First-principles data

Si(110) slab with H atoms on the remaining surface sites, band of the bend of SiH bonded to Ge (mixed with the bend of SiH bonded to three Si; one mode per cell) at the reacting site after the step SiH3* → SiH* + H2(g) (at two bonded surface atoms (Ge-SiH3 and Ge-H)), cell area 1.3 nm² / PBEsol (remark: not checked against measurements; the product may have lower forms) / surface-normal component of the infrared intensity per cell 0.8 km/mol
single Au atom adsorbed on the Ir(111) surface at a biaxial tensile strain of 3% / r2SCAN+rVV10 (remark: the program warned about an electronic state) / dTS(ad–Ir), shortest, lowest-barrier hop 2.60 Å / adatom height at the transition state of the easiest hop, relative to the clean surface's outermost atom 2.15 Å / Bader charge at the saddle point for the most favorable hop -0.08 e / magnitude of the adatom's Hirshfeld spin moment at the transition state of the lowest-barrier hop 0.00 Bohr magnetons
gaseous YH(NMe2)2, name: bis(dimethylamido)hydridoyttrium / ωB97M-V//ωB97X-D3(BJ) (remark: not checked against measurements) / vertical ionization energy 7.81 eV / adiabatic ionisation potential (AIP) 7.23 eV / vertical electron affinity (VEA) 0.07 eV / adiabatic EA 0.34 eV / E(neutral) − E(anion) at the anion's equilibrium geometry 0.56 eV
diffusion of the pair of substitutional P and a vacancy on Cu sites along the (112)[1-10] symmetric tilt grain boundary in θ-CuAl2 / PBEsol (remark: not checked against measurements; the defect's lowest form includes an antisite, and might come apart; a path might leave an antisite behind; a lower path may exist) / diffusion barrier along [1-10] 1.80 eV / diffusion barrier along [11-1] 1.80 eV / minimum migration barrier over directions, relative to the bulk value 0.74 eV / migration barrier in the easiest direction minus the bulk's, plus the segregation energy 0.18 eV
bare Cu2O(111) surface, ordered monolayer of the carboxylic acid C8H8O2 (R-COOH → RCOO* + H*, R = benzyl, H* on a surface anion) / optB88-vdW on rev-vdW-DF2 geometries (remark: this kind of calculation missed its lab check; a non-stoichiometric surface may be more stable; at one density or more, not every molecule is bonded to the surface; at one density or more, protons moved, so the layer isn't quite the equation's product; at one density or more, includes a rearrangement of the surface) / optimal packing density in terms of energy per molecule, comparing 3.23 and 4.84 3.23 molecules/nm²
amorphous 1:3:6 indium-gallium-zinc oxide, O atom (bonded to 1 Ga and 2 Zn; 2.94 Å from the defect) at interstitial H (charge -1; as a hydroxyl; nearest metals Zn at 2.4 Å, Ga at 2.4 Å, Zn at 2.5 Å, Zn at 2.6 Å and Ga at 2.6 Å) / r²SCAN (remark: not checked against measurements; a learned potential made the glass; metals trap two of the electrons, and in HSE06 such forms are almost never as stable as charge +1; includes a lasting rearrangement of the glass; without the cell's charged background, about 0.2 eV higher per unit of positive charge; with the core hole its sign may differ) / ΔEB(O 1s, initial state) with respect to the pristine-film O average -0.17 eV / initial-state chemical shift of the O 1s XPS binding energy from the same atom's defect-free value 0.03 eV
a-GaZnO (Ga:Zn = 2:1), Ga atom (neighbours O at 1.80, 1.86 and 1.92 Å; H at 1.65 Å; nearest metal Zn at 3.06 Å; 1.65 Å from the defect) at an O vacancy holding one H (charge +1; as H on metal; the missing O was bonded to 2 Ga and 1 Zn; nearest metals Zn at 1.9 Å, Ga at 2.0 Å, Ga at 2.5 Å, Ga at 3.1 Å and Ga at 3.2 Å) / r²SCAN (remark: not checked against measurements; a learned potential made the glass; without the cell's charged background, about 0.2 eV higher per unit of positive charge; with the core hole its sign may differ) / ΔEB(Ga 1s, initial state) with respect to the pristine-film Ga average 0.59 eV / initial-state chemical shift of the Ga 1s XPS binding energy from the same atom's defect-free value 0.57 eV
bixbyite indium sesquioxide, Si_In-Mg_In complex, charge +1, spin 1/2, on the In site with 6 O at a mean 2.18 Å and the In site with 6 O at a mean 2.19 Å, about C1 symmetry, nucleus: In with 6 O at 2.13 to 2.34 Å, 2.13 Å from the atom with the most spin / PBEsol on HSE06 geometries (remark: a lower, rearranged state exists) / ¹¹⁵In nuclear quadrupole coupling constant 89.2 MHz / net unpaired spin inside the atomic Voronoi polyhedron -0.008 electrons
H interstitial defect in amorphous SnO2, sample-averaged, EF = CBM, ½H2 reference / HISS (remark: a learned potential made the glass; not checked against measurements) / formation energy at the most stable site in charge state +1 -1.61 eV / formation energy at the most stable site in charge state -1 (hydride only at charge -1) 0.25 eV
bare Cu(111), C atom (bonded to 2 H and 2 C; one of 2 alike) of intact adsorbed (1,3-cyclohexadiene)(methylcyclopentadienyl)iridium, coverage 0.67 per nm² / PBEsol ΔSCF on r2SCAN+rVV10 geometries (remark: not checked against measurements; partly dissociated, with a bond stretched by over 18%; a charge-transfer final state, so the main line may lie higher) / core-level C 1s binding-energy shift (relative to C bonded to 2 H and 2 C in gaseous Ir(MeCp)(chd), after adding the adsorbate-free surface's work function) 0.10 eV
wurtzite BeO [P63mc], interstitial K / r2SCAN with HSE06 band edges (remark: a lower state may be missing; the carriers may be the host's own) / zero-phonon line (ZPL) for hole capture at q = 0 7.04 eV / Franck-Condon shift dFC for capture of a hole by a center of charge 0 2.20 eV / mean phonon energy Eph for capture of a hole by the 0 charge state 104 meV / lower bound to the Huang-Rhys S factor for hole capture at a centre in charge state 0 21.2 / classical barrier ΔEb for non-radiative hole capture in the 0 charge state 2.67 eV / emission FWHM at 300 K for hole capture in charge state 0 1.14 eV
indium interstitial near the heterointerface of an amorphous HfO2 film on amorphous InGaZn4O7, 0.4 Å from interface 1 in a-HfO2, bonded to 4 O for q = +3 and to 3 O for q = +1 / HSE06 (remark: one site in one model; one charge is only metastable; includes a wider rearrangement of the stack; the defect moves or rebonds away from this site; not converged with the cell's size; its depth differs with its charge; this method missed its lab check) / thermodynamic charge-state transition energy (+3/+1) measured from the valence band top of amorphous HfO2 2.94 eV / Ec − E(+3/+1), amorphous HfO2 2.61 eV
baddeleyite-type hafnium dioxide, Li_i-Ba_Hf complex, charge 0, spin 1/2, about C1 symmetry, nucleus: O with 3 Hf at 2.04 to 2.12 Å, 2.63 Å from the atom with the most spin / r2SCAN on HSE06 geometries (remark: this charge is never the stable one) / oxygen-17 quadrupole coupling constant (QCC) -0.56 MHz / net unpaired spin inside the atomic Voronoi polyhedron 0.031 electrons
*Co(CH2CHCH2)(CO)3 decomposition to *Co(CO)3 + *CH2CHCH2 over the Si-terminated (111) facet of CoSi2 already covered by 8.1 H adatoms per nm², surface cell area 1.49 nm² / optB88-vdW//rev-vdW-DF2 (remark: the same calculation in rev-vdW-DF2 missed its lab check on clean surfaces' barriers; the layer has a lower arrangement that the search missed; a lower path may have been missed) / transition-state energy relative to the adsorbed reactant 0.49 eV
cubic zinc(II) sulfide, V_S, charge +2, atom: S with 4 Zn at 2.25 to 2.38 Å, 3.8 Å from the defect / r²SCAN / net Bader charge on S in the ground state -0.93 e / Bader charge difference Δq of S (defective minus pristine crystal) 0.01 e
Ge monovacancy in the vicinity of the Si0.75Ge0.25(110)/SiO2 interface with Si0.75Ge0.25 epitaxially strained to Si, 2.8 Å from interface 1 on the Si0.75Ge0.25 side, site with 4 Si neighbors / HSE06 (remark: one site in one model; includes a wider rearrangement of the stack; not converged with the cell's size; this method missed its lab check) / Et − Ev (0/-1), Si0.75Ge0.25 0.64 eV / (0/-1) charge transition level below the CBM of Si0.75Ge0.25 0.25 eV / thermodynamic charge-state transition energy (0/-1) measured from the valence band top of amorphous SiO2 4.46 eV / Ec − E(0/-1), amorphous SiO2 3.01 eV